Formula  System  Theory  Remark  Mean partial charge from Bader analysis on the germanium attached to it before momentum transfer [e]
bare p(2×2) buckled-dimer (100) surface of germanium modified by adding 1.6 HCl per square nanometer  recoil ejection of H from the surface, H bonded to 1 surface Ge atom and 0.51 Å lower than the highest atom, initial velocity along the outward normal, 1.28 nm² supercell, T = 0 K  DFT-r2SCAN  Bader's method divides the host's own bonds unreliably  0.29